Mn<sub>i</sub> in orthorhombic TiSi<sub>2</sub> [#70] was studied in RPBE on r²SCAN geometries (remark: not checked against measurements), where its solution energy (against bulk Mn) equals 1.95 eV. Within ωB97M-V//ωB97X-D3(BJ), the gas-phase dissociative electron attachment e⁻ + GeMe2Br2 → GeMeBr2⁻ + CH3 (remark: not checked against measurements) is found to have a thermochemical threshold energy at 0 K of 0.28 eV. Within optB88-vdW//r²SCAN+rVV10, the reaction APTES → C9H22NO3Si* + H* (by N-H scission; APTES = (3-aminopropyl)triethoxysilane) on amorphous Al<sub>2</sub>O<sub>3</sub> with 7.2×10¹⁴ OH/cm² (A = 1.11 nm² per cell) (remark: not checked against measurements; one patch of a glass that a learned potential made; the slab has a lower form) is found to have a reaction energy (from the separated reactants to the adsorbed products) of -1.26 eV. AlMe2(OiPr) adsorbed on Ge(100)-(2×1), with one H on each dimer atom (coverage 0.78 per nm², intact) was studied in RPBE-D3//r²SCAN+rVV10 (remark: not checked against measurements; counts from the monomer, though the vapour can be largely dimers; at best metastable, as a reacted form is lower in r2SCAN+rVV10), where its adsorption energy (negative if bound) equals -0.54 eV. An In atom (bonded to 5 O at 2.03 to 2.35 Å) in low-density non-crystalline InGaZnO<sub>4</sub> (mass density 5.24 g/cm³) (melt-quench model no. 2, without defects) was studied in HSE06 on r²SCAN geometries (remark: such values missed their lab check, which had only other elements; a learned potential made the glass), where its quadrupole coupling C_Q of ¹¹⁵In equals -254 MHz. Ag<sub>Ga</sub> in zinc blende GaAs (q = -2, defect density 1×10²⁰ cm⁻³, without phonon-carrier scattering) was studied in HSE06 (partly with r²SCAN force constants) + T-matrix and Boltzmann transport (remark: the same calculation in r2SCAN missed its lab check on dopants that give free carriers; the defect's scattering is probably a little low), where its lattice thermal conductivity at 200 K equals 36.1 W/(m K), its lattice thermal conductivity at 400 K equals 20.2 W/(m K) and its lattice thermal conductivity at 600 K equals 14.2 W/(m K). an isolated neutral Cl–Sn atom pair (lowest potential curve found, separated-atom asymptote set to zero) was studied in scalar-relativistic CCSD(T) (remark: not checked against measurements; less sure, as one determinant describes the pair poorly), where its interaction energy (0.5 Å apart) equals 1547.9 eV. Within DFT (r2SCAN), the near-interfacial Ga-on-In defect (H added) in Al<sub>2</sub>O<sub>3</sub> (amorphous) on In<sub>2</sub>O<sub>3</sub>(001) (bixbyite) (depth into In<sub>2</sub>O<sub>3</sub> (bixbyite) from interface 1: 3.7 Å) (remark: one site in one model; shallow levels aren't counted) is found to have a stable charge across the gap of bixbyite In2O3 of 1 e. Within HSE06 on r²SCAN geometries, an In atom (bonded to 4 O; to 5 O without the defect; 2.09 Å from the defect) at an O vacancy holding one H (charge +1; as H on metal; the missing O was bonded to 3 In and 1 Zn; nearest metals Zn at 2.0 Å, In at 2.1 Å, In at 2.2 Å, In at 2.7 Å and Zn at 2.8 Å) in non-crystalline In-Zn oxide of metal composition In:Zn = 1:3 (remark: such values missed their lab check, which had only other elements; a learned potential made the glass) is found to have a quadrupole coupling C_Q of ¹¹⁵In of -307 MHz. Ga on In's site next to a vacancy of O in bixbyite In2O3 [Ia-3] (charge +2, on the In site with 6 O at 2.13 to 2.23 Å) was studied in DFT (r2SCAN) (remark: such values missed their lab check, which had only other elements), where its initial-state In 3d binding-energy shift from the perfect crystal (one atom 2.8 Å from the defect's centre, the 3rd highest in value of 3 sorts there) equals 1.00 eV, its initial-state In 3d binding-energy shift from the perfect crystal (one atom 2.8 Å from the defect's centre, the 2nd highest in value of 3 sorts there) equals 1.12 eV, its initial-state In 3d binding-energy shift from the perfect crystal (one atom 2.8 Å from the defect's centre, the highest in value of 3 sorts there) equals 1.18 eV and its initial-state In 3d binding-energy shift from the perfect crystal (one atom 4.3 Å from the defect's centre) equals 0.49 eV. As-doped 2H-MoSe<sub>2</sub> (P63/mmc) with 2.08% of Se sites substituted (6.7×10²⁰ cm⁻³) (layered crystal in bulk form, neutral dopant superlattice, r2SCAN+rVV10 cell parameters of the undoped host, SOC excluded) was studied in r²SCAN on r²SCAN+rVV10 geometries (remark: not checked against measurements), where its Fermi level below the valence band edge (undoped host with as many holes in rigid bands) equals 0.287 eV and its density of states at the Fermi level (undoped host with as many holes in rigid bands) equals 3.8e+21 per eV per cm³. an isolated neutral Cr–As atom pair (lowest-energy state found, separate α and β spatial orbitals) was studied in scalar-relativistic CCSD(T) (remark: unlike r2SCAN's), where its net number of unpaired spins (1.3 Å apart) equals 3.